Computed values

DD-PBE0 on HSE06 geometries run on diamond (carbon), B_C-Be_C associate, charge 0, spin 1/2, about Cs symmetry, nucleus: C with 4 C at 1.52 to 1.56 Å, 1.52 Å from the atom with the most spin (remark: probably depends on the cell's size) finished: A_iso(¹³C) = -3.76 MHz, ¹³C anisotropic hyperfine parameter b (A∥ = a + 2b) = 2.53 MHz, ∫(ρ↑ − ρ↓) dV over the atom's Voronoi cell = 0.013 electrons
PBEsol on HSE06 geometries run on 4H-SiC (P63mc), Al on Si's site next to Si on C's site, 4H polytype, charge 0, spin 1/2, on the quasi-cubic site of C and the quasi-cubic site of Si, about C3v symmetry, nucleus: C with 4 Si at 1.87 to 1.89 Å, 5.86 Å from the atom with the most spin, mean of 6 alike finished: A_iso(¹³C) = 2.05 MHz, ¹³C anisotropic hyperfine parameter b (A∥ = a + 2b) = 0.63 MHz, ∫(ρ↑ − ρ↓) dV over the atom's Voronoi cell = 0.006 electrons